Calculated properties

- YF₃ (010), ligand transfer F* + Si(CH3)4 → CH3* + SiF(CH3)3, which hands CH3 to a top Y atom (originally bonded to 8 F), surface area of 1.66 nm² per cell: ωB97M-V//r2SCAN+rVV10 (remark: not checked against measurements) initial-state adsorption energy E_ads (negative values indicate binding) -0.45 eV, ΔE (separated reactants → separated products) 1.27 eV, E(adsorbed products) − E(separated reactants) 0.49 eV, E_des of the gaseous product 0.78 eV
- SiH₃(NiPr₂)/β-Si₃N₄(0001) adsorption system, bare surface, molecularly adsorbed at 0.67 per nm²: ωB97M-V//r2SCAN+rVV10 (remark: not checked against measurements; the surface is metastable, as it has a lower form; at best metastable, as a reacted form is lower in r2SCAN+rVV10) adsorption energy, negative when adsorption is favourable -1.79 eV
- gallium(III) nitride, In atom occupying a Ga lattice site neighboring a Li atom occupying a Ga lattice site (In_Ga–Li_Ga), charge -1, spin 1/2, about Cs symmetry, nucleus: N with 2 Ga at 1.88 Å, 1 Li at 1.95 Å and 1 In at 2.08 Å, 3.24 Å from the atom with the most spin: HSE06 ¹⁴N isotropic hyperfine coupling constant 4.94 MHz, ¹⁴N anisotropic hyperfine constant b (A∥ = a + 2b) 2.40 MHz, CQ(¹⁴N) -1.74 MHz, electric field gradient asymmetry parameter 0.24, spin density integrated over the atom's Voronoi cell 0.045 electrons, s-projected spin magnetization within the atom's PAW sphere 0.002 electrons
- Si(100)-(2×1) dimer rows capped with one Cl per dimer atom, 3.4 Cl per nm² swapped for F, one impact of a neutral 25 eV Ar atom, 0° incidence, line of flight 1.55 Å from F located 1.5 Å above the top and 1.89 Å from Si located at the top, surface temperature 0 K, depths relative to the host's highest atom, below positive: r2SCAN molecular dynamics (remark: one trajectory, not a mean) nearest-neighbor distance of the projectile at t = 1.2 fs 3.41 angstrom, nearest-neighbor distance of the projectile at t = 7.1 fs 2.85 angstrom, nearest-neighbor distance of the projectile at t = 13 fs 2.34 angstrom, nearest-neighbor distance of the projectile at t = 19 fs 1.96 angstrom, nearest-neighbor distance of the projectile at t = 25.2 fs 1.88 angstrom, nearest-neighbor distance of the projectile at t = 31.8 fs 2.23 angstrom
- β-gallia, Ag atom occupying a Ga lattice site (Ag_Ga), charge 0, spin 1, on the Ga site with 6 O at a mean 2.00 Å, about Cs symmetry, nucleus: Ga with 6 O at 1.93 to 2.06 Å, 3.08 Å from the atom with the most spin, mean of 2 alike: PBEsol on HSE06 geometries (remark: the isotropic part lacks core polarization) isotropic hyperfine parameter a(⁶⁹Ga) -17.3 MHz, axial hyperfine coupling constant b of ⁶⁹Ga (with A∥ = a + 2b) 0.45 MHz
- monoclinic ZrO2 [P21/c], Nb on Zr's site next to interstitial H, charge +1, spin 1/2, about C1 symmetry, nucleus: Zr with 7 O at 2.05 to 2.26 Å, 3.54 Å from the atom with the most spin: HSE06 (remark: hardly checked against measurements for such a metal; the isotropic part is numerically unsure by about 3 MHz; the isotropic part lacks core polarization) ⁹¹Zr hyperfine interaction tensor eigenvalue closest to zero -5.90 MHz, zirconium-91 principal hyperfine coupling (intermediate in magnitude) -6.81 MHz, A(⁹¹Zr) principal value (largest in magnitude) -7.85 MHz
- alpha-aluminium oxide, La atom occupying an Al lattice site neighboring a Si atom occupying an Al lattice site (La_Al–Si_Al), lowest-energy configuration for each charge state: r²SCAN (remark: not checked against measurements) Ω_rel for q = -1 with EF at the valence-band maximum 28.4 Å3, trace of the relaxation volume tensor for q = -1, EF at the CBM 20.5 Å3, dΔE_f/dε for (001) in-plane biaxial strain (positive in tension), q = -1, εF = 0 at the VBM -938 meV/%, rate of change of the formation energy with uniaxial-stress tensile strain along [100], q = -1, Fermi energy at the valence band edge, lowest value over orientations -359 meV/%, max ∂E_form/∂ε for [100] uniaxial stress, tension positive, maximum taken over orientations, charge state q = -1, εF = VBM -294 meV/%
- CF₂/α-cristobalite SiO₂(101) with 4.9 OCH₃ nm⁻², molecularly adsorbed at 0.61 per nm²: r2SCAN+rVV10 (remark: not checked against measurements; distant slab atoms move, so it may depend on the cell's size; at best metastable, as a reacted form is lower in r2SCAN+rVV10) adsorption energy, negative when adsorption is favourable -0.25 eV
- amorphous Ga-Zn mixed oxide with a molar Ga-to-Zn ratio of 1:5, Zn atom (with a share of the trapped electrons; neighbours O at 1.96 and 2.00 Å; H at 2.09 Å; nearest metal Zn at 2.46 Å; 1.55 Å from the defect) at an O vacancy holding one H (charge -1; as H on metal; the missing O was bonded to 4 Zn; nearest metals Zn at 1.6 Å, Zn at 1.8 Å, Zn at 2.1 Å, Zn at 2.3 Å and Zn at 3.1 Å): LAK ΔSCF on r2SCAN geometries (remark: not checked against measurements; a learned potential made the glass; it may ionize in a larger cell; metals trap two of the electrons, and in HSE06 such forms are almost never as stable as charge +1; without the cell's charged background, about 0.2 eV higher per unit of positive charge) ΔEB(Zn 2p) with respect to the pristine-film Zn average 0.01 eV
- aqueous [Ce(C10H12N2O8)(OH)]²⁻, roughly pentagonal bipyramidal, doublet, ligand bound by 2 amine N and 4 carboxyl O; ligand, in any protonation state: ethylenediaminetetraacetate: B3LYP-D4/C-PCM with 12 explicit outer waters mean coordination bond length ⟨Ce–O(carboxyl)⟩ 2.482 angstrom, average bond distance between Ce and the amine N of the ligand 2.775 angstrom, d_avg(Ce–OH) 2.363 angstrom, nHB donated to outer-shell waters 0.00, number of H-bonds accepted from outer-shell waters 14
- 4H-SiC [P63mc], Al on Si's site next to Al on Si's site, 4H polytype, charge -1, spin 1/2, on the hexagonal site of Si and the hexagonal site of Si, about Cs symmetry, nucleus: C with 4 Si at 1.87 to 1.89 Å, 2.99 Å from the atom with the most spin, mean of 2 alike: PBEsol on HSE06 geometries A_iso(¹³C) 1.19 MHz, axial component b of the carbon-13 hyperfine tensor (A∥ = a + 2b) 2.52 MHz, spin density integrated over the atom's Voronoi cell 0.022 electrons
- Ni atom inserted into amorphous LaAlO₃, q = +2 e, averaged over the simulation cells: r²SCAN (remark: not checked against measurements; a learned potential made the glass; a lower path may be missing; an electronic state is unsure) Em for migration 10 Å away from the lowest-energy site 2.75 eV